r²SCAN+rVV10 run on wurtzite GaN co-doped with Mg (8.33% of cation sites) and Si (8.33% of cation sites), zero external stress, single Ga40Mg4Si4N48 SQS cell, lowest-lying free (unconstrained) switching path found, 48-f.u. cell finished: V‡ per cation site = 22.96 Å^3, c/a (TS) = 1.645, calculated VBM–CBM gap (at the transition state) = 2.21 eV
r²SCAN run on nitrogen substituting for oxygen in amorphous InGaZnO4 with a low density of 4.75 g/cm³, averaged over sites (remark: a learned potential made the glass; not checked against measurements, and a related check on crystals missed; the RPA puts such levels lower in energy) finished: (1+/1−) level's depth below the conduction band minimum = 0.79 eV
r²SCAN run on wurtzite Al0.67Sc0.33N with P on 4.17% of the anion sites, stress-free, one quasi-random Al32Sc16P2N46 cell (remark: the same calculation in r2SCAN+rVV10 missed its lab check) finished: thickness-mode electromechanical coupling coefficient kt² = 13.6 %
r²SCAN run on interstitial P at the Σ7 (321)[-111] symmetric tilt grain boundary in bcc W, 1 P per 0.38 nm² of GB, tension ⊥ GB, 0 K, fixed lateral cell, 60-site bicrystal, min. lateral size 5.5 Å, GB–GB distance 13 Å (remark: not checked against measurements; usually a few % past an instability) finished: theoretical strength σth (maximum normal stress in tension) = 30.5 GPa
harmonic transition-state theory on RPBE//rev-vdW-DF2 run on reaction Ru(C6H6)* + O* → Ru* + cyclo[CH(O)CHCHCHCHCH]* on Ru(0001) (remark: the saddle is only one stage's, and another may be higher; the barrier may be too low, as DFT didn't follow the whole path; DFT didn't follow the whole path) finished: log10 of the forward rate constant in s⁻¹ at 200 °C, per site at unit coverages = -20.6, log10 of the forward rate constant in s⁻¹ at 300 °C, per site at unit coverages = -15.1, log10 of the forward rate constant in s⁻¹ at 400 °C, per site at unit coverages = -11.2, log10 of the backward rate constant in site⁻¹ s⁻¹ at 300 °C and unit coverages = -0.1
transition-state theory on r²SCAN+rVV10 run on clean Mo(110), bis(tert-butylimido)bis(dimethylamido)molybdenum adsorbed on a full inhibitor layer of 3-hexyne (bound by hexyne → C6H9* + ½ H2; 3.3 per nm²), less one molecule per cell,, 1.54 nm² supercell (remark: not checked against measurements; with estimated vibrations) finished: Arrhenius desorption activation energy of the intact molecule at 250 °C = 0.83 eV, log10 of the prefactor of molecular desorption in s⁻¹ at 250 °C = 19.7, log10 of the first-order rate constant for molecular desorption in s⁻¹ at 150 °C = 9.8, log10 of the first-order rate constant for molecular desorption in s⁻¹ at 250 °C = 11.7, log10 of the first-order rate constant for molecular desorption in s⁻¹ at 350 °C = 13.0
r²SCAN+rVV10 run on isolated slab with 6 metal-atom layers built from bulk ferroelectric Pca21 HfO2 in the (010) orientation, polar c axis, 1 NH substituting for O per face in a 26 Å² surface cell (remark: not checked against measurements; sensitive to the arrangement of H; the k-mesh can miss a band edge) finished: ionization energy averaged over both surfaces = 5.80 eV, Eea averaged over the two sides = 2.51 eV, calculated VBM–CBM gap (counting any surface states) = 3.29 eV
PW6B95-D3(BJ)//ωB97X-D3(BJ) run on the product complex of the gas-phase protolysis WF6 + H2O2 → W(OOH)F5 + HF, singlet (remark: not checked against measurements) finished: 298 K enthalpy referenced to the isolated reactants = -17.6 kJ mol⁻¹